DFT results

formula & symmetry & system & functional & remark & result & observed \\
\hline
CuPt-ordered In2AsSb & R3m & - & DFT-PBEsol & - & energy of formation -0.11 eV/atom & - \\
orthorhombic InAlPAs & Pmm2 & -1.5% biaxial strain in the (001) plane & HSE06@PBE & - & calculated smallest direct gap 1.852 eV & - \\
MgZnO2 & P3m1 & +3% biaxial strain in the (0001) plane, other dimensions held & rSCAN & - & calculated band gap 2.18 eV & Mg0.5Zn0.5O (alloy): band gap 4.5 eV (film) \\
Y2PtZn & P4/mmm & +1% biaxial strain in the (001) plane, other dimensions held & DFT-PBE & without LO-TO splitting & top optical phonon 178 cm-1 & - \\
cubic Rb3Bi & Fm-3m & +0.75% uniaxial strain along [111] & PBE+D3 & - & volume 46.6 Å³/atom & - \\
NaSnP & P63mc & - & DFT-PBEsol & - & energy of formation -0.32 eV/atom & - \\
orthorhombic ZrSi₂O₆ & C222 & -1% uniaxial strain along [010] & rigid-ion Morse (force field) & - & energy relative to the unstrained cell 0.319 meV/atom; uniaxial stress, positive in tension -0.551 GPa & - \\
hexagonal TaAs (tantalum arsenide) & P6₃/mmc & - & DFT-PBE & - & bulk modulus 171 GPa & - \\
tetragonal ScZnInC₂ (scandium zinc indium carbide) & P4̄m2 & - & DFT-PBEsol & - & volume 15.0 Å³/atom & - \\
TiGePTe₂ & - & atomically thin sheet, -2% biaxial strain in its plane & PET-OMat-S (machine-learned potential) & without LO-TO splitting & top optical phonon 282 cm-1 & - \\
In2Ga2As3Sb & R3m & +0.75% uniaxial strain along [0001] & SevenNet-l3i5 (machine-learned potential) & - & volume 28.4 Å³/atom & - \\
MgAu6Zn & P4/mmm & - & DFT-PBEsol & - & density of states within about 0.2 eV of the Fermi level 0.325 states/eV per atom & - \\
rhombohedral ScInN₂ (scandium indium nitride) & R3̄m & +2% biaxial strain in the (0001) plane & MACE-MPA-0 (machine-learned potential) & - & energy relative to the unstrained cell 11.71 meV/atom; mean in-plane stress, positive in tension 7.329 GPa & - \\
2H-WSe₂ & P6₃/mmc & +3% biaxial strain in the (0001) plane & GFN1-xTB (tight binding) & - & calculated band gap 1.19 eV & WSe2 (P63/mmc): band gap 1.2 eV (n-type) \\
rhombohedral InGaN₂ (indium gallium nitride) & R3m & - & DFT-PBE & - & volume 13.9 Å³/atom & - \\
Sc2Se2Te & - & sheet, +1.2% biaxial strain in its plane & DFT (r2SCAN) & - & ionization energy 6.10 eV & - \\